First-principles data

Q: What does r2SCAN meta-GGA give for a Zn atom (bonded to 4 O; to 5 O without the defect; 2.14 Å from the defect) at an O vacancy (charge +2; the missing O was bonded to 1 In, 1 Ga and 1 Zn; nearest metals Ga at 2.1 Å, Zn at 2.1 Å, In at 2.5 Å, Ga at 3.0 Å and Zn at 3.4 Å) in amorphous InGaZnO4 (remark: not checked against measurements; a learned potential made the glass; without the cell's charged background, about 0.2 eV higher per unit of positive charge; with the core hole its sign may differ)?
A: The ΔEB(Zn 1s, initial state) with respect to the pristine-film Zn average is 0.46 eV and the defect-induced initial-state shift in the Zn 1s binding energy of the same atom is 0.62 eV.